Si-H scission by F⁻ (aq., SiH(SiH₃)₂-H cluster for Si), no further explicit waters, etchant at 1 mol/L, associative path by PBE0-D3(BJ)/SMD//B3LYP-D4 (remark: this method missed its lab check; no saddle was found, so a constrained structure stands in for it; in ωB97M-V/SMD it lies below a neighboring minimum, so is no barrier from that side; with so few waters the separated reactants lie too high, so the etchant seems too reactive) → Gibbs free energy change ΔG on going from the separated reactants to the second TS (Si–H scission) at 25 °C 70.0 kJ/mol
O vacancy with added S near the HfO₂/Si(001) interface, 0.3 Å into the amorphous HfO2 from interface 1, the upper (001) face of Si against HfO2 by r²SCAN (remark: one site in one model; a lower structure may be missing; includes a wider rearrangement of the stack; not checked against measurements) → E_bind of S (isolated-atom reference, positive = stable against loss of the atom), same charge +2 with and without the atom 6.19 eV
hydroxylated (001) surface of anatase TiO₂ with 4.7 terminal OH groups per nm², Mo atom (in ClMoO2; bonded to 2 O and Cl, and to 2 O of the surface) of the adsorbed product of the step O-H* + MoO2Cl2 → O-MoO2Cl* + HCl, coverage 0.78 per nm² by r2SCAN ΔSCF on r2SCAN+rVV10 geometries (remark: not checked against measurements; the real surface's full reconstruction is left out; the product may have lower forms; less sure for a transition metal in a compound) → initial-state Mo 3d5/2 binding-energy shift vs. Mo bound to 2 O and 2 Cl in MoO₂Cl₂(g) 0.44 eV
cubic Al₈SbAs₇ (F-43m), rhenium incorporated on the aluminum sublattice, an ordered alloy, on the 16e site with 3 As + 1 Sb neighbours at a mean 2.49 Å, in the growth that favours it most, with chemical potentials relative to the elements of -0.19 eV for Re and -0.54 eV for Al by r2SCAN with HSE06 band edges (remark: not checked against measurements) → formation energy (charge +2, Fermi level at VBM) 2.47 eV, formation energy (charge +1, Fermi level at VBM) 2.77 eV, formation energy (charge 0, Fermi level at VBM) 3.52 eV, formation energy (charge -1, Fermi level at VBM) 5.38 eV, formation energy (charge -2, Fermi level at VBM) 7.62 eV, defect formation energy E^f for a mid-gap Fermi level 3.52 eV
the reaction AlH2(N(CH3)2)* → AlH2* + N(CH3)2* on Al-terminated Ni2Al3(10-11) by RPBE//rev-vdW-DF2 (remark: only an estimate, as no saddle converged) → forward barrier Ea,fwd, referenced to the adsorbed reactant 0.70 eV, transition-state energy relative to the gas-phase reactant -1.11 eV
cubic Y₂O₃ (Ia-3), complex formed by germanium incorporated on the yttrium sublattice and a native oxygen interstitial, charge +2, spin 1/2, on the Y site with 6 O at a mean 2.28 Å, about C1 symmetry, nucleus: Y with 6 O at 2.21 to 2.41 Å, 2.33 Å from the atom with the most spin by HSE → local spin population from Voronoi analysis -0.006 electrons, Ns↑ − Ns↓ in the atom's PAW sphere -0.001 electrons, PAW-sphere p spin population of the atom -0.004 electrons, d-orbital spin population in the atom's PAW sphere -0.007 electrons
added F atom at a regular Ge-Ge bond near the GeO₂/Ge(001) interface, 1.1 Å into the Ge from interface 1 by r²SCAN (remark: one site in one model; shallow levels aren't counted) → preferred charge state for a Fermi level at the Ge valence-band edge 1 e, stable charge state at the Ge CBM -1 e
a free-standing (011) film of 8 cation layers cut from monoclinic (P21/c) Hf0.5Zr0.5O2, Hf and Zr in alternate planes, with 3 HCl taken up on each face per 38 Å² cell by r2SCAN+rVV10 (remark: not checked against measurements; some molecules are loosely bound and turn easily; sensitive to the arrangement of H; the k-mesh can miss a band edge) → electron affinity χ referenced to the bulk CBM on the side with the higher vacuum level 4.50 eV, bulk-referenced electron affinity (lower-vacuum-level side) 3.72 eV
zinc-blende ZnS, germanium incorporated on the zinc sublattice, charge +2, atom: S with 1 Ge at 2.26 Å and 3 Zn at 2.46 Å, 2.3 Å from the defect by PBEsol ΔSCF on r2SCAN geometries (remark: such values missed their lab check, which had only other elements) → binding-energy shift of the S 2p photoemission peak from its position in the defect-free material 1.45 eV
In vacancy near the interface of HfO₂ on In-terminated InAs(001), 6.7 Å into the InAs from interface 2, the lower cation-terminated (001) face of InAs against HfO2, at a site bonded to 4 As by HSE (remark: one site in one model; the defect moves or rebonds away from this site; this method missed its lab check) → A_iso(115In) of the atom with the highest spin population, q = 0 1947.9 MHz
Zr substituting for Ru at the Σ3 (111)[1-10] symmetric tilt grain boundary in CsCl-type RuAl, one solute atom per 0.62 nm² by r²SCAN (remark: not checked against measurements) → E_seg at the most stable segregation site, relative to a substitutional site in bulk RuAl (negative if bound) -0.26 eV
MFM capacitor at V = 0 (film: Pca21 Hf₀.₅Zr₀.₅O₂ (001), both electrodes: Mo (110)), 8 cation planes thick, ordered alloy, bcc Mo strained to fit the film, abrupt single-domain model, polarization counted from cubic fluorite, with Zn in place of all the outermost cations and 1 O removed for each outermost cation at its top interface, polarized toward the top interface by RPBE on r2SCAN+rVV10 geometries (remark: not checked against measurements; the film became distorted at an interface) → Φn(top interface) − Φn(stoichiometric top interface) 0.20 eV
bare (110) face of In₀.₅Ga₀.₅As, surface Ga atom (bonded to 2 As, and to O of the adsorbate; 1.1 Å below the adsorbate-free surface's top heavy atom) beside reacted O3 (split into O2 (on As and Ga) and O (on As and Ga)), coverage 0.69 per nm² by PBEsol ΔSCF on r2SCAN+rVV10 geometries (remark: its lab check passed, but had no case like this; the alloy is an ordered stand-in; its calibration, in a metal, may not carry over; other products may be lower) → EB(Ga 2p3/2) (adsorbate-free surface E_vac = 0, calibrated to one experimental line) 1122.04 eV
cubic Ni₃Si (Pm-3m), vacancy-assisted palladium migration, on Ni's site, paired with a vacancy of Ni by PBEsol on r2SCAN geometries (remark: not checked against measurements; an upper bound; activation energies built on it missed their lab check) → barrier to long-range 3D migration 1.25 eV, maximum saddle-point energy of the dopant-moving jumps, with the lowest dopant–vacancy pair as zero 0.89 eV
antipolar orthorhombic (Pbca) HfO₂ co-doped with 3.12 cat.% Ca and 3.12 cat.% W, stress-free, one quasi-random Hf30CaWO64 cell by HSE06 on r2SCAN+rVV10 geometries (remark: not checked against measurements) → ΔE vs. Pca2_1 -13.0 meV per formula unit
bare Mo(110), band of the rock of CH3 bonded to Ga (the lower in wavenumber of 2 such; one mode per cell) at the reacting site after the step GaMe3 → GaMe2* + Me*, 1.1 nm² cell by r2SCAN+rVV10 (remark: such values missed their lab check in r2SCAN+rVV10; the product may have lower forms) → harmonic vibrational frequency 683 cm⁻¹, harmonic frequency of the deuterated isotopologue (D replacing H) 517 cm⁻¹
fluorinated monoclinic HfO2(-111), with 18.3 F per nm², surface F atom (bonded to Hf; 0.5 Å below the adsorbate-free surface's top heavy atom) beside intact adsorbed ZnEt2, coverage 0.76 per nm² by HSE06 ΔSCF on r2SCAN+rVV10 geometries (remark: its lab check passed, but had no case like this; the surface is metastable, as it has a lower form; a bond of the surface opens) → EB(F 1s) (adsorbate-free surface E_vac = 0, calibrated to one experimental line) 691.10 eV
Ni2Si (Pnma), dissolved Pd, rich limits set by the pure elements or spontaneous vacancies, ignoring other compounds by r²SCAN (remark: not checked against measurements; this route is in doubt) → equilibrium activation energy for diffusion by the interstitial mechanism, relative to its most stable site (Ni-rich limit) 4.33 eV, equilibrium activation energy for diffusion by the interstitial mechanism, relative to its most stable site (Si-rich limit) 5.12 eV
migration of the H atom deeper into Rh at its (100) surface, the most weakly bound atom of an adsorbed layer of 10.4 H atoms/nm² (6 per cell), with the others left on the surface, from its most stable site up to 2.15 Å deep to that 2.15 to 4.3 Å deep by BEEF-vdW on rescaled rev-vdW-DF2 geometries (remark: not checked against measurements; the saddle leads to a state with another adatom moved) → overall classical barrier height (ZPE excluded) 0.32 eV
amorphous In-Ga-Zn oxide (In:Ga:Zn = 1:2:1), O atom (bonded to 2 Ga and 1 Zn; 3.38 Å from the defect) at interstitial H (charge -1; as H on metal; nearest metals Ga at 1.7 Å, In at 2.1 Å, Zn at 3.5 Å, Ga at 3.6 Å and Ga at 3.8 Å) by r²SCAN (remark: such values missed their lab check; a learned potential made the glass; usually not the lowest form at this charge; includes a lasting rearrangement of the glass) → ¹⁷O quadrupolar coupling constant C_Q 6.07 MHz, ηQ 0.16
wurtzite GaN (P6₃mc), complex formed by calcium incorporated on the gallium sublattice and the hydrogen interstitial, charge +1, spin 1/2, about C1 symmetry, nucleus: Ga with 4 N at 1.92 to 1.96 Å, 1.96 Å from the atom with the most spin by HSE (remark: the isotropic part lacks core polarization) → gallium-69 hyperfine parameter along the principal axis of weakest coupling -102 MHz, gallium-69 hyperfine parameter along the principal axis of second-strongest coupling -107 MHz, gallium-69 hyperfine parameter along the principal axis of strongest coupling -108 MHz
low-cristobalite SiO₂(101) (single-silanol coverage: 4.9 nm⁻²), band of the bend of OH bonded to La and Si (one mode per cell) at the reacting site after the step La-O-H* + Hf(NMe2)4 → La-O-Hf(NMe2)3* + HNMe2 (earlier: LaCp3 binds at O-H and loses Cp as CpH, then H2O replaces the grafted group's Cp with OH, releasing CpH (twice)), 1.6 nm² cell by GGA-PBEsol (remark: not checked against measurements; another conformer than in r2SCAN+rVV10; other bonds also changed, which the equation doesn't show; the product may have lower forms) → infrared band strength per cell for out-of-plane polarisation 5.3 km/mol
a shorted capacitor of wurtzite Al0.67Sc0.33N (0001) between Ti-ended TiN(111) electrodes, 8 cation planes thick, ordered alloy with zigzag chains of the rarer cation, rock-salt TiN strained to fit the film, abrupt single-domain model, polarized from bottom to top, with one N vacancy in the outermost layer at the bottom interface, one per 55 Å², neutral cell, planes counted from the interface that the polarization points away from by r2SCAN+rVV10 (remark: not checked against measurements; the electrode is strained by up to 5.6%) → layer-resolved defect-induced band shift vs. EF (cation layer 1) 0.09 eV, layer-resolved defect-induced band shift vs. EF (cation layer 2) -0.07 eV, layer-resolved defect-induced band shift vs. EF (cation layer 3) -0.08 eV, layer-resolved defect-induced band shift vs. EF (cation layer 4) -0.05 eV, layer-resolved defect-induced band shift vs. EF (cation layer 5) -0.03 eV, layer-resolved defect-induced band shift vs. EF (cation layer 6) -0.02 eV
[TiF₃(OH)₂]²⁻ dianion in the aqueous phase, trigonal bipyramidal, doublet by B3LYP-D4/C-PCM with no outer waters → highest vibrational wavenumber in the harmonic approximation 3789 cm⁻¹
CCHCH₂CHCCHCHC* → CCHCHCHCCHCHC* + H* on Pt(111) by harmonic transition-state theory on optB88-vdW//rev-vdW-DF2 (remark: the same calculation in rev-vdW-DF2 missed its lab check on barriers) → log10(kf/s⁻¹) at 200 °C 3.1, log10(kf/s⁻¹) at 300 °C 4.9, log10(kf/s⁻¹) at 400 °C 6.2, log10 of the reverse reaction rate per site in s⁻¹ at unit coverages and 300 °C 5.2
amorphous gallium zinc oxide with an atomic Ga:Zn ratio of 1:5, Zn atom (neighbours O at 2.00, 2.08 and 2.19 Å; H at 1.69 Å; nearest metal Zn at 2.71 Å; 1.69 Å from the defect) at an O vacancy with one H 2.8 Å away (charge -1; as H on metal; the missing O was bonded to 1 Ga and 2 Zn; the metals nearest to the vacant site are Zn at 1.5 Å, Ga at 1.6 Å, Zn at 1.9 Å, Zn at 3.2 Å and Zn at 3.5 Å) by LAK ΔSCF on r2SCAN geometries (remark: not checked against measurements; a learned potential made the glass; metals trap two of the electrons, and in HSE06 such forms are almost never as stable as charge +1; without the cell's charged background, about 0.2 eV higher per unit of positive charge) → zinc 2p core-level binding energy minus its mean value in the film without defects 0.13 eV
4H-SiC (P63mc) at a substitutional Tl doping level of 7.6×10²⁰/cm³ (1.56% of Si lattice sites), periodic array of neutral dopants, site beside 4 C (hexagonal), at the undoped r2SCAN lattice, site symmetry 3m, no spin-orbit coupling by HSE06 on r2SCAN geometries (remark: not checked against measurements; another form is close in energy, and other methods may prefer it; one dopant per cell can't show mixed charge states) → host-band free-carrier density normalised to the dopant density 0.00
cubic BN (F-43m), copper incorporated on the boron sublattice, net spin 2 μB at charge 0 and 1 μB at charge -1, in a metastable form at charge 0 by DD-r2SCAN (remark: the carrier changes its orbital on the way; such barriers missed their lab check, and real ones can be far lower) → Marcus barrier for valence-band hole capture by the -1 charge state 1.89 eV
the reaction CH2CHCH* → C2H2* + CH2* on CoSi2(110) by non-spin-polarized r2SCAN+rVV10//rev-vdW-DF2 (remark: the same calculation in rev-vdW-DF2 missed its lab check; these minima needn't be the lowest) → forward barrier height from the neighboring reactant-side minimum to the saddle point 0.668 eV, activation energy for the back reaction from the local minimum just after the saddle point 0.368 eV
S adatom on a freestanding InSe monolayer by HSE (remark: the defect holds the carrier little better than the perfect sheet does; the same atoms are lower as another defect; such values missed their lab check) → (+/0) donor level above the valence band -0.13 eV, donor ionization energy (+/0) 2.39 eV, (+1/0) transition level referenced to vacuum -6.56 eV
gas-phase dissociative electron attachment e⁻ + YCl3(OMe2) → YCl3⁻ + Me2O by CCSD(T)//ωB97X-D3(BJ) (remark: not checked against measurements) → 0 K thermochemical limit for the reaction -0.06 eV
O vacancy in the interfacial region of orthorhombic HfO₂(100) on amorphous SiO₂, 0.3 Å into the orthorhombic HfO2 from interface 1, total charge 0, reaction: the O vacancy + H2 → 2 H on its cations by RPBE (remark: one path at one site in one model; the bonds that change differ from those named; not checked against measurements) → forward reaction barrier 1.60 eV, reverse barrier 1.82 eV, reaction energy -0.23 eV